Computed values

- Ba₂Sn [Pnma], +4.5% strain applied along the [001] axis: RPBE atomic volume 47.0 Å³/atom